tetragonal MgF2(110)/tetragonal HfO2(100)
functional: r2SCAN+rVV10 with HSE06 band edges
valence offset (film less substrate): -2.95 eV
conduction offset (film less substrate): 0.38 eV

P6/mmm Li3N(10-10) on P-3m1 BaMg2P2(0001)
functional: r2SCAN+rVV10 with HSE06 band edges
valence offset (film less substrate): -0.19 eV
conduction offset (film less substrate): 0.06 eV

Ru(0001) coating on Si-terminated V3Si(111)
functional: r2SCAN+rVV10
spacing: 1.69 Å

cubic MgAl2O4(110)/rutile IrO2(100) interface
functional: r2SCAN+rVV10
remark: an idealized interface; this method failed its lab check
inverse interface capacitance with frozen ions: 0.4 m²/F
added equivalent oxide thickness with frozen ions: 0.1 Å

pyrite-type CuS2(100) on top of orthorhombic CaB2O4(001)
functional: r2SCAN+rVV10 with HSE06 band edges
remark: this method failed a lab check: a barrier's change between two metals on one substrate
electron barrier: 4.77 eV
hole barrier: 2.45 eV

cubic Ir3Ge7(100)/tetragonal Bi2OS2(001) interface
functional: r2SCAN+rVV10
remark: this method failed a lab check: work of separation
work of separation: 0.70 J/m²

amorphous Mg0.8Zr0.2O1.2/4H-SiC heterojunction
functional: dielectric-dependent PBE0
remark: a learned potential made the glass
theoretical insulator gap: 5.902 eV

VH2 on 6H-SiC(000-1)
functional: DFT (r2SCAN)
interface energy: 1.14 J/m²

TiSi2-type RuAl2(001)/cubic BP(110) interface
functional: r2SCAN+rVV10
work of separation: 2.30 J/m²
shortest distance across: 2.23 Å
interface dipole: -0.56 eV

tetragonal AlInP2(112) [zincblende (110)]/tetragonal AgInS2(110), coincidence cell 2
functional: r2SCAN+rVV10
remark: not checked against measurements
valence offset (film less substrate): 0.07 eV
conduction offset (film less substrate): 1.08 eV

P6/mmm LaGa2(10-12) on Pm-3m NbRh3(100)
functional: r2SCAN+rVV10
work of separation: 3.76 J/m²
shortest distance across: 2.44 Å
contact potential: -0.58 eV

amorphous B0.6Si0.4O1.7/GaN heterojunction
functional: DFT (r2SCAN)
remark: a learned potential made the glass
insulator density: 1.827 g/cm³
insulator's optical permittivity: 2.000

P63/mmc C(0001) on C2/c Y2SiO5(20-1)
functional: r2SCAN+rVV10 with HSE06 band edges
remark: this method failed a lab check: a barrier's change between two metals on one substrate
electron barrier: 3.72 eV
hole barrier: 2.84 eV

Be in place of Ge or Si at the interface of Si on Si0.75Ge0.25(001), 1.66×10¹⁴ per cm²
functional: DFT (r2SCAN)
remark: the alloy is an ordered stand-in
segregation energy (from the interior of Si0.75Ge0.25): 0.00 eV
segregation energy (from the interior of Si): -0.29 eV
partition energy (inside Si less inside Si0.75Ge0.25): 0.29 eV

body-centered tetragonal In(110)/SiC(110) [F-43m] interface
functional: r2SCAN+rVV10
shortest distance across: 2.27 Å
interface dipole: -0.97 eV

crystalline MoTiN2/amorphous Al2O3 stack, with 7 interfacial O atoms per nm²
functional: DFT (r2SCAN)
remark: a learned potential made the glass
work function of the parted electrode: 5.631 eV